Simulation summary

Sc2Ge2O7 [P-1], (100) surface
functional: r2SCAN
remark: with the H2O split
adsorption energy of H2O on a metal or metalloid ion: -1.64 eV
adsorption energy of H2O on a metal or metalloid ion less that of NH3: -0.44 eV

tetragonal AgAl2 [I4/mcm]
functional: RPBE
adsorption energy of O by RPBE: -1.332 eV

tetragonal SmTiPt6 [P4/mmm]
functional: r2SCAN
volume: 16 Å³ per atom

monoclinic CaAu3Ga3 [P2_1/m], Br in an interstitial position
functional: r2SCAN
change of the cell's net moment with one Br atom added: 0.00 μB

monoclinic lithium lead iodide (LiPbI3) [P2_1/m]
functional: r2SCAN
volume: 41 Å³ per atom

RbLiSnO2 [C2/m], (11-2) surface
functional: HSE06, as a correction to r²SCAN+rVV10
remark: a learned potential puts a cut that couldn't be used 0.09 J/m² lower
ionisation energy by HSE06: 3.33 eV
electron affinity by HSE06 at the most stable face: 0.94 eV

tetragonal FeTiSbO6 [P4_2nm]
functional: HSE06
magnetic moment: 0.0 μB per atom

rhombohedral Cs2Pd(BrO3)6 [R-3]
functional: HSE06
calculated least direct gap: 3.48 eV